Calculated properties

At the r2SCAN level, the Ba-Mg-Sn compound Ba₃Mg₂Sn₉ (#71) shows a shortest Sn–Sn bond length of 2.93 Å, a nearest-neighbour bond length d(Mg–Sn) of 3.01 Å and a nearest-neighbour bond length d(Ba–Sn) of 3.46 Å.

According to r²SCAN+rVV10, scandium tin bismuth telluride (Sc₆Sn₂BiTe₃) (#12) has an avg. Bader charge (Sc) of 1.54 e, an avg. Bader charge (Sn) of -1.78 e, an avg. Bader charge (Bi) of -1.56 e and an avg. Bader charge (Te) of -1.38 e.

According to r2SCAN, Cu₂YLaO₂Te₂ (#99) has a m_h* (ab plane) of 0.41 m_0 and a hole effective mass along c of 2.2 m_0.

At the r²SCAN+U level, barium cobalt osmium oxide (BaCoOsO₆) (#149) shows a largest sphere-integrated spin magnetisation of 0.42 μ_B.